Simulation summary

According to scalar-relativistic PBE0, a neutral Y atom interacting with a neutral Ta atom in vacuum (lowest electronic state found, head-on collision, by centre-of-mass energy) (remark: not checked against measurements; lacks spin-orbit coupling, which matters here) has an apsis of the collision at 1 eV of 1.892 Å, an apsis of the collision at 3 eV of 1.806 Å, an apsis of the collision at 10 eV of 1.635 Å, an apsis of the collision at 30 eV of 1.432 Å and an apsis of the collision at 100 eV of 1.172 Å.